First-principles data

r²SCAN predicts that Zr2GeN (space group #194) has a field gradient Vzz (Zr) of 0.48 ×10²¹ V/m², a field gradient's asymmetry (Zr) of 0.00, a quadrupole coupling size (Zr) of 2.06 MHz, a highest NQR line (Zr) of 0.619 MHz, a field gradient Vzz (Ge) of -18.2 ×10²¹ V/m² and a field gradient's asymmetry (Ge) of 0.00.
r²SCAN gives Ni5CuZn3 (space group P-62m) a field gradient Vzz (Cu) of -0.62 ×10²¹ V/m², a field gradient's asymmetry (Cu) of 0.00, a quadrupole coupling size (Cu) of 3.29 MHz, a highest NQR line (Cu) of 1.64 MHz, a field gradient Vzz (Zn) of -1.30 ×10²¹ V/m² and a field gradient's asymmetry (Zn) of 0.65.
r²SCAN predicts that manganese(II) nitride (Mn3N2) (space group #167) has a field gradient Vzz (Mn) of 6.27 ×10²¹ V/m², a field gradient's asymmetry (Mn) of 0.94, a quadrupole coupling size (Mn) of 50.0 MHz, a highest NQR line (Mn) of 13.3 MHz, a field gradient Vzz (N) of 0.55 ×10²¹ V/m² and a field gradient's asymmetry (N) of 0.42.
r²SCAN gives MoRu2Si (space group #123) a field gradient Vzz (Ru) of 1.44 ×10²¹ V/m², a field gradient's asymmetry (Ru) of 0.00, a quadrupole coupling size (Ru) of 16.0 MHz, a highest NQR line (Ru) of 4.79 MHz, a field gradient Vzz (Mo) of 5.25 ×10²¹ V/m² and a field gradient's asymmetry (Mo) of 0.00.
r²SCAN gives Ba2SiS8O28 (space group #14) a field gradient Vzz (Ba) of 4.88 ×10²¹ V/m², a field gradient's asymmetry (Ba) of 0.79, a quadrupole coupling size (Ba) of 27.8 MHz, a highest NQR line (Ba) of 15.3 MHz, a field gradient Vzz (Si) of 1.08 ×10²¹ V/m² and a field gradient's asymmetry (Si) of 0.47.
r2SCAN+rVV10 gives antimony triazide (Sb(N3)3) (space group #2) a field gradient Vzz (Sb) of -29.6 ×10²¹ V/m², a field gradient's asymmetry (Sb) of 0.13, a quadrupole coupling size (Sb) of 389 MHz and a highest NQR line (Sb) of 116 MHz.
r2SCAN+U gives Cr2Y2O7 (space group #88) a field gradient Vzz (Y) of -14.5 ×10²¹ V/m², a field gradient's asymmetry (Y) of 0.31, a field gradient Vzz (Cr) of -6.63 ×10²¹ V/m², a field gradient's asymmetry (Cr) of 0.84, a quadrupole coupling size (Cr) of 24.0 MHz and a highest NQR line (Cr) of 13.4 MHz.
r²SCAN predicts that YPd2Al2 (space group P4/nmm) has a field gradient Vzz (Y) of 3.07 ×10²¹ V/m² and a field gradient's asymmetry (Y) of 0.00.